DFT results

We ran HSE06 on Mg₂AgGaSe₄ [#121] and found that its mean electron effective mass is 0.17 electron masses.
We ran r2SCAN+rVV10 on a two-dimensional structure of ordered GeS₀.₂₅Se₀.₇₅ [#36] (1-layer-thick film) (remark: doubtful: it relaxed to a cell whose proportions differ from the given one's by over 8%) and found that its mean electron effective mass is 0.27 electron masses.
When Cu₂HgSiTeS₃ [#8] is calculated with r²SCAN (remark: doubtful), the mean electron effective mass is 0.16 electron masses.
When ordered SrHf₀.₅Ti₀.₅O₃ [#87] is calculated with PBEsol (remark: doubtful), the mean electron effective mass is 0.77 electron masses.